formula & system & functional & remark & result \\
\hline
bare Cu(111) & Al atom (bonded to 4 Cl) of intact adsorbed Al2Cl6, coverage 1.14 per nm² & PBEsol ΔSCF on r2SCAN+rVV10 geometries & its lab check passed, but had no case like this; partly dissociated, with a bond stretched by over 18%; its calibration, in a metal, may not carry over; at best metastable, as a reacted form is lower & E$_B$(Al 2p3/2) (E$_F$ = 0, calibrated to one experimental line) 75.02 eV \\
zinc-blende ZnS(110), with one H2S for each top Zn, a third of them split into SH and H & Al atom (in C2H6Al; bonded to 2 C, and to 2 S of the surface) of the adsorbed product of the step S-H* + AlMe3 → S-AlMe2* + CH4, coverage 0.82 per nm² & PBEsol ΔSCF on r2SCAN+rVV10 geometries & its lab check passed, but had no case like this; the surface is metastable, as it has a lower form; its calibration, in a metal, may not carry over; the product may have lower forms & Al 2p3/2 core-level binding energy (CLBE, from the surface's pre-adsorption vacuum level, aligned to one measured peak) 77.80 eV \\